Simulation summary

clean Co(0001) surface, surface Co atom (bonded to 9 Co, and to 2 F of the adsorbate; 0.1 Å above the adsorbate-free surface's top heavy atom) beside reacted F2 (split into 2 × F (on Co)), coverage = 1.19/nm2; r²SCAN ΔSCF on r²SCAN+rVV10 geometries (remark: its lab check passed, but had no case like this; other products may be lower; about the mean of a spin-split line); Co 2p3/2 binding energy shift relative to the substrate peak: -0.06 eV; Co 2p3/2 BE shift from the substrate line (initial-state part only): -0.19 eV; final-state (screening) contribution to the Co 2p3/2 binding energy shift from the substrate line: 0.13 eV
CoSi2(111) (bare, Si-Co-Si termination), surface Co atom (bonded to H and 7 Si; 0.6 Å below the adsorbate-free surface's top heavy atom) beside reacted HBr (split into Br (on Co and Si) and H (on Co)), coverage = 0.91/nm2; r²SCAN ΔSCF on r²SCAN+rVV10 geometries (remark: its lab check passed, but had no case like this; other products may be lower); Co 2p3/2 binding energy shift relative to the substrate peak: 0.00 eV; Co 2p3/2 BE shift from the substrate line (initial-state part only): 0.09 eV; final-state (screening) contribution to the Co 2p3/2 binding energy shift from the substrate line: -0.09 eV